Relaxed structures from a DFT study of a Ga vacancy near the interface of pseudomorphic Al0.5Ga0.5N on GaN(0001)

They can include metastable forms and reference structures, such as a clean host or a free molecule. Learned potentials proposed many of the starting structures, and made any amorphous part.

A periodic cell (Al40Ga119N160, charge +3), relaxed in r2SCAN:
319
Lattice="12.7344 0 0 0 11.0283 0 0 0 25.6158" pbc="T T T"
N 3.177 1.779 0.68
N 6.365 1.815 0.708
N 9.543 1.835 0.672
N 12.722 1.839 0.721
N 1.548 4.623 0.69
N 7.952 4.603 0.666
N 11.149 4.599 0.717
N 6.373 7.34 0.667
N 9.548 7.346 0.718
N 3.163 7.365 0.71
N 12.729 7.36 0.677
N 1.571 10.119 0.718
N 4.778 10.102 0.679
N 7.972 10.098 0.705
N 11.132 10.108 0.671
Ga 4.733 0.927 1.32
Ga 8 0.88 1.34
Ga 11.142 0.909 1.325
Ga 1.593 0.952 1.32
Ga 0.03 3.672 1.324
Ga 9.604 3.659 1.322
Ga 1.565 6.409 1.322
Ga 7.973 6.437 1.345
Ga 11.153 6.436 1.333
Ga 6.38 9.236 1.324
Ga 9.57 9.183 1.339
Ga 12.717 9.191 1.32
Ga 3.155 9.252 1.334
Ga 6.665 3.496 1.433
Ga 4.766 6.786 1.434
N 3.303 3.774 1.787
N 3.135 3.676 2.961
N 1.57 0.917 3.292
N 4.779 0.913 3.288
N 7.952 0.921 3.291
N 11.131 0.918 3.288
N 6.375 3.666 3.29
N 9.54 3.667 3.28
N 12.717 3.664 3.293
N 1.585 6.447 3.29
N 7.954 6.429 3.294
N 11.139 6.43 3.294
N 4.773 6.452 3.292
N 3.18 9.191 3.293
N 6.368 9.19 3.281
N 9.547 9.19 3.294
N 12.719 9.193 3.285
Ga 9.551 1.83 3.945
Ga 12.711 1.829 3.946
Ga 11.116 4.598 3.937
Ga 9.56 7.361 3.941
Ga 12.702 7.377 3.941
Ga 1.564 10.088 3.937
Ga 4.78 10.082 3.946
Ga 7.969 10.109 3.943
Ga 11.133 10.114 3.941
Ga 3.169 1.628 3.984
Ga 6.367 1.796 3.97
Ga 8.009 4.614 3.968
Ga 1.404 4.692 3.98
Ga 4.945 4.696 3.981
Ga 3.143 7.374 3.969
Ga 6.415 7.387 3.969
N 3.18 1.845 5.87
N 6.363 1.838 5.894
N 9.544 1.838 5.888
N 12.726 1.836 5.888
N 1.593 4.592 5.869
N 4.767 4.594 5.857
N 7.952 4.595 5.893
N 11.137 4.594 5.883
N 3.18 7.354 5.894
N 6.362 7.351 5.893
N 9.545 7.35 5.886
N 12.731 7.351 5.886
N 1.588 10.111 5.883
N 4.771 10.111 5.886
N 7.953 10.108 5.886
N 11.137 10.108 5.888
Ga 1.567 0.913 6.547
Ga 7.965 0.913 6.548
Ga 11.133 0.913 6.542
Ga 3.173 3.675 6.533
Ga 9.552 3.67 6.548
Ga 12.714 3.664 6.546
Ga 11.136 6.433 6.542
Ga 3.176 9.2 6.548
Ga 6.367 9.198 6.55
Ga 9.548 9.189 6.541
Ga 12.725 9.192 6.541
Ga 4.782 0.913 6.553
Ga 6.378 3.664 6.555
Ga 1.583 6.447 6.55
Ga 7.963 6.437 6.552
Ga 4.768 6.453 6.555
N 1.59 0.921 8.482
N 4.769 0.92 8.482
N 7.953 0.919 8.487
N 11.138 0.919 8.482
N 3.182 3.677 8.462
N 6.359 3.677 8.483
N 9.546 3.676 8.484
N 12.732 3.677 8.481
N 1.589 6.431 8.48
N 4.771 6.429 8.483
N 7.954 6.433 8.486
N 11.138 6.433 8.483
N 3.18 9.19 8.486
N 6.362 9.19 8.485
N 9.545 9.19 8.485
N 12.732 9.19 8.481
Ga 3.179 1.84 9.133
Ga 6.363 1.835 9.139
Ga 9.549 1.838 9.135
Ga 12.727 1.837 9.135
Ga 1.589 4.595 9.132
Ga 4.769 4.594 9.139
Ga 7.959 4.597 9.136
Ga 11.137 4.597 9.135
Ga 3.177 7.352 9.138
Ga 6.367 7.353 9.136
Ga 9.547 7.353 9.136
Ga 12.729 7.354 9.132
Ga 1.585 10.108 9.136
Ga 4.772 10.108 9.137
Ga 7.956 10.107 9.137
Ga 11.139 10.109 9.131
N 3.183 1.842 11.072
N 6.361 1.838 11.081
N 9.549 1.839 11.076
N 12.73 1.837 11.079
N 1.593 4.595 11.072
N 4.769 4.593 11.079
N 7.957 4.596 11.076
N 11.138 4.593 11.08
N 0 7.353 11.074
N 3.179 7.35 11.08
N 6.365 7.353 11.076
N 9.545 7.35 11.081
N 1.587 10.109 11.08
N 4.774 10.112 11.077
N 7.953 10.108 11.082
N 11.142 10.11 11.074
Ga 1.59 0.921 11.717
Ga 4.77 0.919 11.73
Ga 7.957 0.92 11.718
Ga 11.137 0.917 11.726
Ga 3.178 3.675 11.731
Ga 6.365 3.677 11.72
Ga 9.546 3.675 11.729
Ga 12.733 3.677 11.716
Ga 1.587 6.432 11.728
Ga 4.773 6.434 11.72
Ga 7.954 6.432 11.73
Ga 11.141 6.434 11.716
Ga 3.181 9.191 11.718
Ga 6.362 9.189 11.73
Ga 9.55 9.191 11.717
Ga 12.729 9.189 11.726
N 1.623 0.939 13.662
N 4.742 0.903 13.688
N 7.987 0.939 13.665
N 11.11 0.902 13.685
N 0.031 3.696 13.662
N 3.152 3.659 13.689
N 6.396 3.696 13.666
N 9.517 3.659 13.687
N 1.56 6.415 13.687
N 7.925 6.415 13.689
N 4.805 6.451 13.666
N 11.172 6.452 13.662
N 3.213 9.208 13.664
N 6.334 9.172 13.688
N 9.58 9.209 13.663
N 12.702 9.173 13.685
Ga -0.001 1.839 14.28
Al 3.182 1.839 14.272
Ga 6.367 1.84 14.285
Al 9.55 1.839 14.269
Al 1.59 4.596 14.272
Ga 4.775 4.597 14.288
Al 7.957 4.595 14.273
Ga 11.142 4.597 14.28
Ga 3.184 7.353 14.285
Al 6.365 7.352 14.274
Ga 9.551 7.354 14.281
Al 12.732 7.353 14.268
Ga 1.591 10.11 14.281
Al 4.774 10.11 14.27
Ga 7.959 10.11 14.282
Al 11.141 10.11 14.269
N 3.149 1.822 16.169
N 9.518 1.819 16.164
N 0.028 1.856 16.237
N 6.396 1.858 16.245
N 1.56 4.576 16.168
N 4.804 4.613 16.25
N 7.924 4.576 16.17
N 11.171 4.613 16.238
N 6.331 7.333 16.171
N 12.7 7.334 16.163
N 3.213 7.37 16.245
N 9.58 7.37 16.239
N 1.62 10.127 16.238
N 4.741 10.091 16.164
N 7.988 10.127 16.239
N 11.109 10.091 16.163
Al 1.592 0.922 16.797
Ga 4.766 0.914 16.8
Al 7.965 0.922 16.798
Ga 11.134 0.914 16.802
Al 0.001 3.678 16.797
Ga 3.175 3.673 16.807
Al 6.37 3.68 16.806
Ga 9.545 3.671 16.801
Ga 1.581 6.431 16.8
Al 4.778 6.437 16.807
Ga 7.953 6.43 16.802
Al 11.146 6.436 16.798
Al 3.186 9.196 16.798
Ga 6.359 9.189 16.802
Al 9.555 9.194 16.798
Ga 12.725 9.187 16.802
N 1.623 0.94 18.694
N 7.996 0.939 18.697
N 0.033 3.696 18.694
N 6.399 3.699 18.716
N 4.809 6.452 18.717
N 11.178 6.453 18.697
N 3.216 9.214 18.697
N 9.586 9.211 18.697
N 4.743 0.899 18.766
N 11.111 0.902 18.766
N 3.153 3.66 18.784
N 9.521 3.658 18.766
N 1.557 6.418 18.765
N 7.929 6.417 18.768
N 6.335 9.175 18.767
N 12.702 9.173 18.766
Ga 0.005 1.843 19.325
Al 3.176 1.827 19.316
Ga 6.375 1.831 19.316
Al 9.55 1.836 19.324
Al 1.577 4.598 19.316
Ga 4.781 4.6 19.327
Al 7.965 4.597 19.319
Ga 11.151 4.6 19.324
Ga 3.179 7.364 19.317
Al 6.371 7.356 19.319
Ga 9.562 7.359 19.322
Al 12.728 7.353 19.326
Ga 1.594 10.116 19.324
Al 4.77 10.107 19.324
Ga 7.97 10.113 19.322
Al 11.139 10.109 19.325
N 3.145 1.805 21.216
N 9.518 1.819 21.225
N 1.544 4.581 21.216
N 7.938 4.579 21.222
N 6.342 7.342 21.223
N 12.7 7.332 21.226
N 4.739 10.091 21.227
N 11.109 10.09 21.224
N 6.402 1.844 21.292
N 0.032 1.86 21.296
N 11.176 4.615 21.297
N 3.205 7.381 21.293
N 9.585 7.37 21.295
N 1.619 10.13 21.296
N 7.994 10.126 21.295
N 4.806 4.614 21.367
Ga 4.763 0.912 21.849
Al 7.973 0.916 21.846
Ga 11.138 0.913 21.848
Ga 3.12 3.641 21.798
Al 6.413 3.655 21.803
Ga 9.557 3.669 21.847
Ga 7.961 6.434 21.841
Al 4.777 6.486 21.804
Ga 6.363 9.198 21.845
Al 9.561 9.192 21.848
Al 1.588 0.919 21.858
Al -0.001 3.678 21.859
Ga 1.575 6.43 21.852
Al 11.149 6.436 21.853
Al 3.18 9.205 21.851
Ga 12.724 9.186 21.85
N 6.42 3.685 23.75
N 4.739 0.906 23.822
N 7.996 0.94 23.754
N 11.109 0.9 23.818
N 1.631 0.951 23.759
N 0.048 3.699 23.762
N 3.14 3.651 23.811
N 9.519 3.658 23.822
N 1.562 6.409 23.824
N 7.924 6.413 23.82
N 4.808 6.475 23.751
N 11.181 6.454 23.757
N 3.217 9.217 23.759
N 6.331 9.171 23.822
N 9.589 9.208 23.753
N 12.701 9.171 23.819
Ga 4.764 4.589 23.89
Ga 6.37 1.817 24.349
Ga 0.003 1.843 24.374
Al 3.178 1.844 24.426
Al 9.555 1.835 24.376
Al 1.598 4.591 24.428
Al 7.972 4.602 24.362
Ga 11.161 4.6 24.37
Ga 3.163 7.369 24.352
Al 6.378 7.357 24.362
Ga 9.565 7.356 24.369
Al 12.732 7.353 24.385
Ga 1.587 10.125 24.37
Al 4.769 10.112 24.381
Ga 7.972 10.107 24.354
Al 11.142 10.109 24.38

A periodic cell (Al40Ga119N160, charge +4, net moment 1 μB), relaxed in r2SCAN:
319
Lattice="12.7344 0 0 0 11.0283 0 0 0 25.6158" pbc="T T T"
N 1.38 4.729 0.585
N 6.39 1.806 0.707
N 9.559 1.844 0.668
N 0.011 1.853 0.726
N 7.95 4.604 0.659
N 11.141 4.614 0.707
N 6.372 7.346 0.656
N 9.548 7.35 0.711
N 3.163 7.379 0.696
N 12.73 7.383 0.668
N 4.77 10.11 0.673
N 7.977 10.097 0.703
N 11.141 10.118 0.67
N 1.603 10.167 0.723
N 3.231 2.023 0.875
Ga 8.029 0.875 1.346
Ga 11.141 0.912 1.334
Ga 9.591 3.666 1.326
Ga 12.705 3.667 1.346
Ga 7.973 6.437 1.343
Ga 1.568 6.479 1.336
Ga 11.148 6.452 1.335
Ga 6.397 9.219 1.331
Ga 9.575 9.183 1.342
Ga 12.723 9.216 1.327
Ga 4.867 0.85 1.389
Ga 1.547 0.94 1.413
Ga 6.666 3.496 1.439
Ga 4.768 6.784 1.427
Ga 3.159 9.25 1.355
N 3.601 3.206 1.543
N 3.455 3.313 2.802
N 4.808 0.846 3.304
N 1.553 0.87 3.33
N 7.963 0.897 3.29
N 11.135 0.91 3.288
N 6.395 3.642 3.289
N 12.72 3.647 3.291
N 9.537 3.654 3.277
N 1.587 6.43 3.281
N 4.76 6.408 3.265
N 7.958 6.411 3.285
N 11.14 6.417 3.29
N 3.18 9.163 3.297
N 6.369 9.151 3.278
N 9.552 9.178 3.291
N 12.721 9.181 3.282
Ga 3.174 1.658 3.942
Ga 4.82 4.58 3.856
Ga 9.552 7.349 3.945
Ga 7.967 10.084 3.95
Ga 11.13 10.104 3.95
Ga 6.384 1.778 3.979
Ga 9.55 1.817 3.954
Ga 12.707 1.807 3.977
Ga 7.99 4.599 3.972
Ga 11.09 4.59 3.95
Ga 1.316 4.731 4.032
Ga 3.158 7.345 3.974
Ga 6.403 7.336 3.965
Ga 12.686 7.378 3.953
Ga 4.788 10.038 3.969
Ga 1.568 10.058 3.969
N 3.177 1.824 5.848
N 4.743 4.561 5.785
N 6.362 1.818 5.893
N 9.542 1.823 5.891
N 12.722 1.822 5.902
N 1.579 4.58 5.88
N 7.947 4.58 5.891
N 11.132 4.58 5.886
N 3.176 7.334 5.89
N 6.355 7.327 5.885
N 9.542 7.336 5.885
N 12.728 7.337 5.887
N 1.587 10.087 5.899
N 4.769 10.086 5.895
N 7.949 10.09 5.887
N 11.136 10.094 5.889
Ga 1.577 0.898 6.549
Ga 4.773 0.897 6.547
Ga 3.179 3.65 6.522
Ga 6.354 3.658 6.528
Ga 4.765 6.406 6.529
Ga 9.544 9.174 6.548
Ga 7.959 0.896 6.555
Ga 11.127 0.898 6.556
Ga 12.7 3.644 6.569
Ga 9.54 3.655 6.555
Ga 1.583 6.442 6.567
Ga 7.957 6.42 6.553
Ga 11.129 6.42 6.552
Ga 3.178 9.177 6.562
Ga 6.364 9.172 6.555
Ga 12.72 9.179 6.557
N 1.587 0.909 8.482
N 4.764 0.908 8.476
N 7.95 0.908 8.489
N 11.134 0.909 8.489
N 3.175 3.665 8.453
N 6.349 3.669 8.464
N 9.541 3.666 8.487
N 12.726 3.667 8.492
N 1.584 6.421 8.487
N 4.766 6.411 8.464
N 7.951 6.423 8.484
N 11.134 6.423 8.488
N 3.177 9.175 8.492
N 6.359 9.176 8.486
N 9.542 9.18 8.487
N 12.727 9.179 8.489
Ga 3.177 1.829 9.133
Ga 6.357 1.829 9.132
Ga 9.543 1.828 9.142
Ga 12.725 1.823 9.143
Ga 1.587 4.583 9.136
Ga 4.763 4.581 9.135
Ga 7.947 4.585 9.132
Ga 11.129 4.588 9.146
Ga 3.18 7.338 9.14
Ga 6.358 7.338 9.133
Ga 9.541 7.343 9.141
Ga 12.724 7.344 9.143
Ga 1.584 10.097 9.142
Ga 4.77 10.099 9.139
Ga 7.951 10.097 9.142
Ga 11.134 10.099 9.141
N 3.18 1.838 11.072
N 6.357 1.835 11.077
N 9.546 1.835 11.081
N 12.727 1.832 11.084
N 1.59 4.59 11.074
N 4.764 4.588 11.077
N 7.951 4.59 11.073
N 11.133 4.589 11.086
N 3.177 7.344 11.082
N 6.359 7.346 11.074
N 9.541 7.346 11.085
N 12.731 7.348 11.081
N 1.584 10.104 11.084
N 4.771 10.108 11.078
N 7.949 10.103 11.085
N 11.138 10.105 11.08
Ga 1.588 0.917 11.721
Ga 4.767 0.916 11.73
Ga 7.952 0.916 11.719
Ga 11.134 0.914 11.732
Ga 3.176 3.671 11.733
Ga 6.36 3.673 11.72
Ga 9.54 3.671 11.731
Ga 12.73 3.673 11.721
Ga 1.585 6.427 11.732
Ga 4.771 6.428 11.723
Ga 7.949 6.427 11.729
Ga 11.137 6.431 11.722
Ga 3.179 9.187 11.72
Ga 6.358 9.184 11.73
Ga 9.545 9.187 11.722
Ga 12.726 9.186 11.732
N 1.621 0.941 13.667
N 4.74 0.905 13.691
N 7.984 0.94 13.667
N 11.107 0.904 13.69
N 0.029 3.697 13.667
N 3.149 3.661 13.693
N 6.392 3.697 13.668
N 9.513 3.661 13.691
N 1.558 6.417 13.692
N 7.922 6.417 13.691
N 4.802 6.452 13.67
N 11.17 6.454 13.668
N 3.211 9.209 13.667
N 6.331 9.173 13.691
N 9.577 9.211 13.668
N 12.7 9.175 13.69
Al 3.18 1.842 14.274
Ga 6.364 1.842 14.286
Al 9.546 1.841 14.27
Ga 12.731 1.841 14.282
Al 1.588 4.598 14.275
Ga 4.773 4.598 14.289
Al 7.954 4.598 14.274
Ga 11.139 4.599 14.282
Ga 3.182 7.356 14.286
Al 6.362 7.355 14.274
Ga 9.547 7.356 14.282
Al 12.73 7.356 14.271
Ga 1.589 10.113 14.282
Al 4.772 10.112 14.27
Ga 7.955 10.113 14.282
Al 11.139 10.113 14.271
N 3.149 1.83 16.175
N 9.516 1.826 16.168
N 0.027 1.863 16.243
N 6.394 1.865 16.25
N 1.558 4.583 16.175
N 7.921 4.583 16.174
N 11.17 4.62 16.242
N 6.33 7.341 16.174
N 12.699 7.343 16.168
N 9.577 7.377 16.242
N 1.619 10.136 16.243
N 4.74 10.1 16.169
N 7.985 10.135 16.244
N 11.108 10.099 16.168
N 4.802 4.62 16.256
N 3.212 7.379 16.251
Al 1.592 0.93 16.798
Ga 4.766 0.922 16.801
Al 7.963 0.929 16.798
Ga 11.133 0.923 16.801
Al -0.001 3.685 16.798
Ga 3.173 3.68 16.807
Al 6.369 3.687 16.806
Ga 9.542 3.678 16.798
Ga 1.579 6.44 16.799
Al 4.777 6.445 16.805
Ga 7.951 6.438 16.799
Al 11.144 6.445 16.795
Al 3.185 9.206 16.799
Ga 6.357 9.198 16.8
Al 9.553 9.202 16.797
Ga 12.725 9.197 16.8
N 1.626 0.954 18.701
N 7.995 0.952 18.702
N 0.032 3.707 18.702
N 6.397 3.709 18.723
N 4.809 6.465 18.721
N 11.176 6.467 18.697
N 3.216 9.232 18.705
N 9.586 9.224 18.699
N 4.742 0.913 18.774
N 11.112 0.915 18.771
N 3.153 3.673 18.795
N 9.518 3.67 18.767
N 1.556 6.432 18.771
N 7.928 6.429 18.769
N 6.333 9.189 18.772
N 12.704 9.19 18.771
Al 3.177 1.84 19.318
Ga 6.375 1.842 19.315
Al 9.55 1.849 19.321
Ga 0.007 1.852 19.323
Al 1.576 4.613 19.312
Ga 4.782 4.614 19.319
Al 7.965 4.611 19.315
Ga 11.146 4.615 19.313
Ga 3.18 7.381 19.307
Al 6.373 7.371 19.314
Ga 9.56 7.372 19.316
Al 12.724 7.37 19.316
Ga 1.594 10.134 19.326
Al 4.772 10.123 19.326
Ga 7.97 10.125 19.317
Al 11.139 10.123 19.322
N 3.149 1.827 21.232
N 9.521 1.834 21.227
N 1.542 4.602 21.224
N 7.936 4.595 21.223
N 6.344 7.361 21.222
N 12.694 7.358 21.221
N 4.742 10.116 21.24
N 11.109 10.108 21.226
N 0.04 1.871 21.307
N 6.4 1.858 21.304
N 11.171 4.634 21.291
N 3.207 7.406 21.289
N 9.584 7.387 21.293
N 7.997 10.142 21.296
N 1.621 10.159 21.312
N 4.806 4.633 21.382
Al 7.977 0.929 21.842
Ga 11.139 0.928 21.843
Ga 3.125 3.668 21.779
Al 6.416 3.67 21.8
Ga 9.555 3.685 21.837
Al 12.721 3.692 21.835
Ga 1.573 6.466 21.819
Al 4.778 6.511 21.793
Ga 7.962 6.45 21.833
Al 11.146 6.455 21.842
Al 3.181 9.227 21.846
Ga 6.368 9.216 21.838
Al 9.562 9.207 21.843
Ga 12.725 9.21 21.844
Al 1.598 0.945 21.874
Ga 4.764 0.934 21.856
N 0.03 3.713 23.741
N 4.807 6.506 23.744
N 11.12 0.919 23.822
N 1.667 0.997 23.813
N 8.003 0.953 23.754
N 3.139 3.698 23.831
N 6.418 3.699 23.753
N 9.517 3.673 23.818
N 7.924 6.429 23.816
N 1.556 6.452 23.795
N 11.182 6.474 23.752
N 3.219 9.241 23.76
N 6.332 9.194 23.822
N 9.595 9.225 23.752
N 12.711 9.204 23.823
N 4.729 0.942 23.866
Ga 4.778 4.626 23.877
Al 1.567 4.638 24.315
Ga 3.165 7.392 24.335
Ga 6.389 1.834 24.35
Ga 0.004 1.866 24.371
Al 3.204 1.918 24.422
Al 9.561 1.851 24.37
Al 7.971 4.618 24.357
Ga 11.147 4.62 24.352
Al 6.382 7.377 24.352
Ga 9.563 7.372 24.361
Al 12.727 7.383 24.369
Ga 1.598 10.148 24.369
Al 4.772 10.128 24.371
Ga 7.978 10.12 24.352
Al 11.144 10.127 24.377

A periodic cell (Al40Ga119N160, charge +4, net moment 1 μB), relaxed in r2SCAN:
319
Lattice="12.7344 0 0 0 11.0283 0 0 0 25.6158" pbc="T T T"
N 6.354 1.85 0.7
N 9.543 1.839 0.669
N 12.694 1.816 0.717
N 7.988 4.621 0.655
N 11.199 4.599 0.712
N 0.062 7.288 0.688
N 9.574 7.343 0.714
N 3.188 7.362 0.705
N 6.391 7.384 0.657
N 1.592 10.14 0.715
N 7.975 10.111 0.704
N 11.15 10.078 0.672
N 4.74 10.193 0.688
N 3.06 2.167 0.837
N 1.826 4.325 0.838
Ga 7.999 0.887 1.349
Ga 11.107 0.875 1.341
Ga 9.62 3.665 1.333
Ga 7.986 6.456 1.348
Ga -0.001 9.161 1.338
Ga 9.568 9.176 1.349
Ga 6.374 9.276 1.336
Ga 1.491 0.91 1.388
Ga 4.765 0.995 1.386
Ga 6.713 3.517 1.44
Ga 12.695 3.601 1.387
Ga 1.645 6.409 1.389
Ga 11.167 6.434 1.357
Ga 4.805 6.819 1.445
Ga 3.163 9.261 1.36
N 2.823 3.466 1.463
N 3.032 3.586 2.885
N 1.544 0.89 3.303
N 4.752 0.918 3.296
N 7.936 0.916 3.287
N 11.112 0.9 3.287
N 12.69 3.646 3.303
N 6.353 3.666 3.268
N 9.524 3.667 3.277
N 1.585 6.414 3.299
N 4.761 6.43 3.271
N 7.947 6.43 3.285
N 11.133 6.421 3.298
N 3.171 9.178 3.294
N 6.345 9.185 3.278
N 9.536 9.183 3.293
N 12.719 9.168 3.284
Ga 4.77 4.593 3.839
Ga 3.136 1.772 3.904
Ga 1.513 4.588 3.904
Ga 6.353 1.801 3.972
Ga 9.534 1.827 3.953
Ga 12.686 1.809 3.97
Ga 7.975 4.617 3.97
Ga 11.107 4.595 3.959
Ga 12.707 7.346 3.956
Ga 3.145 7.357 3.975
Ga 6.396 7.364 3.97
Ga 9.55 7.354 3.951
Ga 1.561 10.076 3.961
Ga 4.761 10.092 3.958
Ga 7.954 10.1 3.95
Ga 11.126 10.094 3.951
N 3.161 1.846 5.829
N 1.587 4.572 5.829
N 4.731 4.571 5.773
N 6.35 1.83 5.885
N 9.532 1.829 5.887
N 12.712 1.824 5.893
N 7.937 4.588 5.886
N 11.124 4.585 5.889
N 3.17 7.344 5.887
N 6.35 7.342 5.886
N 9.536 7.343 5.887
N 12.723 7.339 5.887
N 1.579 10.098 5.889
N 4.758 10.104 5.885
N 7.941 10.1 5.885
N 11.13 10.096 5.888
Ga 1.571 0.91 6.535
Ga 4.753 0.915 6.532
Ga 3.162 3.664 6.523
Ga 6.341 3.669 6.52
Ga 12.715 3.662 6.535
Ga 1.575 6.417 6.533
Ga 4.757 6.415 6.521
Ga 11.127 6.425 6.549
Ga 6.352 9.188 6.55
Ga 9.537 9.181 6.547
Ga 12.718 9.179 6.55
Ga 7.948 0.907 6.55
Ga 11.12 0.903 6.551
Ga 9.535 3.662 6.551
Ga 7.95 6.429 6.552
Ga 3.169 9.186 6.553
N 1.584 0.914 8.473
N 4.757 0.915 8.466
N 7.943 0.913 8.485
N 11.129 0.912 8.485
N 3.173 3.67 8.454
N 6.345 3.674 8.458
N 9.536 3.669 8.484
N 12.726 3.671 8.473
N 1.581 6.419 8.467
N 4.763 6.415 8.458
N 7.947 6.427 8.482
N 11.13 6.427 8.486
N 3.173 9.18 8.485
N 6.353 9.183 8.482
N 9.537 9.184 8.486
N 12.724 9.182 8.485
Ga 3.172 1.834 9.129
Ga 6.35 1.834 9.126
Ga 9.539 1.831 9.137
Ga 12.723 1.831 9.13
Ga 1.583 4.587 9.128
Ga 4.76 4.586 9.132
Ga 7.944 4.589 9.128
Ga 11.131 4.588 9.134
Ga 3.172 7.339 9.126
Ga 6.354 7.343 9.128
Ga 9.539 7.346 9.139
Ga 12.726 7.344 9.131
Ga 1.58 10.102 9.134
Ga 4.764 10.105 9.132
Ga 7.946 10.101 9.138
Ga 11.132 10.102 9.136
N 3.179 1.838 11.07
N 6.355 1.835 11.073
N 9.544 1.835 11.078
N 12.726 1.833 11.076
N 1.589 4.59 11.07
N 4.764 4.589 11.075
N 7.95 4.591 11.072
N 11.134 4.588 11.08
N 3.176 7.344 11.073
N 6.358 7.347 11.072
N 9.54 7.346 11.084
N 12.733 7.347 11.074
N 1.583 10.105 11.079
N 4.77 10.109 11.074
N 7.948 10.104 11.083
N 11.138 10.105 11.078
Ga 1.587 0.917 11.716
Ga 4.766 0.916 11.726
Ga 7.951 0.917 11.716
Ga 11.134 0.914 11.726
Ga 3.175 3.671 11.729
Ga 6.36 3.673 11.717
Ga 9.541 3.672 11.726
Ga 12.73 3.672 11.715
Ga 1.585 6.427 11.726
Ga 4.769 6.429 11.717
Ga 7.948 6.427 11.726
Ga 11.138 6.429 11.715
Ga 3.178 9.186 11.713
Ga 6.357 9.184 11.726
Ga 9.545 9.187 11.718
Ga 12.727 9.184 11.726
N 1.623 0.937 13.666
N 4.742 0.901 13.69
N 7.986 0.937 13.666
N 11.11 0.9 13.688
N 0.031 3.693 13.666
N 3.152 3.658 13.693
N 6.395 3.694 13.668
N 9.517 3.658 13.69
N 1.561 6.413 13.691
N 4.804 6.449 13.669
N 7.924 6.413 13.691
N 11.173 6.45 13.665
N 3.213 9.205 13.664
N 6.333 9.17 13.69
N 9.58 9.208 13.668
N 12.702 9.171 13.688
Ga -0.001 1.837 14.28
Al 3.182 1.838 14.272
Ga 6.367 1.839 14.283
Al 9.55 1.837 14.268
Al 1.591 4.594 14.272
Ga 4.775 4.595 14.287
Al 7.957 4.594 14.272
Ga 11.143 4.595 14.279
Al -0.001 7.352 14.268
Ga 3.184 7.352 14.284
Al 6.365 7.351 14.272
Ga 9.552 7.352 14.28
Ga 1.591 10.108 14.28
Al 4.773 10.108 14.268
Ga 7.958 10.109 14.279
Al 11.143 10.109 14.269
N 3.152 1.823 16.176
N 9.522 1.819 16.169
N 0.032 1.856 16.244
N 1.564 4.576 16.176
N 7.928 4.576 16.175
N 11.176 4.614 16.243
N 6.335 7.335 16.176
N 12.705 7.335 16.169
N 9.585 7.37 16.244
N 1.624 10.128 16.245
N 4.743 10.092 16.169
N 7.991 10.128 16.244
N 11.114 10.091 16.17
N 6.399 1.858 16.251
N 4.808 4.614 16.258
N 3.217 7.371 16.252
Al 1.595 0.922 16.798
Ga 4.77 0.914 16.798
Al 7.969 0.922 16.796
Ga 11.139 0.915 16.802
Al 0.005 3.677 16.797
Ga 3.179 3.674 16.805
Al 6.376 3.68 16.805
Ga 9.551 3.672 16.798
Ga 1.585 6.432 16.799
Al 4.782 6.439 16.806
Ga 7.957 6.432 16.797
Al 11.152 6.436 16.799
Al 3.189 9.197 16.801
Ga 6.362 9.192 16.799
Al 9.559 9.194 16.796
Ga 12.73 9.187 16.802
N 1.629 0.942 18.705
N 8.002 0.943 18.703
N 0.042 3.696 18.703
N 6.408 3.7 18.726
N 4.815 6.458 18.727
N 11.189 6.455 18.706
N 3.222 9.218 18.71
N 9.594 9.214 18.701
N 4.748 0.902 18.773
N 11.12 0.903 18.776
N 3.163 3.663 18.799
N 9.532 3.66 18.771
N 1.565 6.419 18.774
N 7.937 6.421 18.771
N 6.34 9.182 18.773
N 12.711 9.173 18.778
Ga 0.012 1.845 19.329
Al 3.183 1.827 19.314
Ga 6.381 1.83 19.312
Al 9.558 1.839 19.322
Al 1.583 4.601 19.314
Ga 4.793 4.606 19.314
Al 7.979 4.603 19.313
Ga 11.161 4.602 19.324
Al 0.004 7.354 19.329
Ga 3.182 7.368 19.316
Al 6.383 7.365 19.314
Ga 9.571 7.362 19.318
Ga 1.599 10.12 19.328
Al 4.777 10.113 19.328
Ga 7.977 10.116 19.317
Al 11.148 10.109 19.325
N 3.151 1.81 21.228
N 9.527 1.823 21.23
N 1.555 4.584 21.228
N 7.957 4.587 21.221
N 12.719 7.331 21.244
N 6.357 7.357 21.224
N 4.745 10.105 21.244
N 11.121 10.089 21.232
N 6.405 1.844 21.303
N 0.043 1.863 21.319
N 11.196 4.616 21.311
N 3.208 7.387 21.308
N 9.601 7.374 21.298
N 1.626 10.14 21.316
N 8.004 10.131 21.299
N 4.825 4.625 21.389
Al 7.982 0.918 21.843
Ga 11.143 0.911 21.844
Ga 3.142 3.652 21.764
Al 6.441 3.657 21.79
Ga 9.573 3.672 21.841
Ga 7.975 6.443 21.834
Al 4.793 6.508 21.793
Ga 6.373 9.212 21.844
Al 9.569 9.194 21.846
Al 1.598 0.925 21.868
Ga 4.766 0.925 21.856
Al 0.014 3.681 21.867
Ga 1.589 6.425 21.86
Al 11.161 6.439 21.853
Ga -0.001 9.186 21.853
Al 3.187 9.212 21.854
N 6.453 3.693 23.741
N 4.829 6.5 23.744
N 7.999 0.949 23.756
N 11.115 0.893 23.822
N 1.653 0.97 23.8
N 0.084 3.701 23.799
N 3.185 3.675 23.797
N 9.544 3.663 23.824
Ga 4.816 4.619 23.825
N 7.937 6.427 23.817
N 11.2 6.456 23.763
N 3.226 9.222 23.768
N 6.329 9.2 23.829
N 9.596 9.212 23.754
N 12.72 9.159 23.835
N 4.715 0.946 23.875
N 1.589 6.371 23.878
Ga 6.384 1.837 24.347
Al 9.561 1.839 24.373
Ga 12.727 1.833 24.374
Al 3.172 1.911 24.4
Al 1.654 4.551 24.402
Al 7.997 4.616 24.355
Ga 11.175 4.606 24.363
Al 0.02 7.336 24.394
Ga 3.19 7.373 24.352
Al 6.396 7.382 24.356
Ga 9.579 7.362 24.367
Ga 1.598 10.122 24.366
Al 4.767 10.138 24.387
Ga 7.981 10.117 24.355
Al 11.151 10.098 24.381
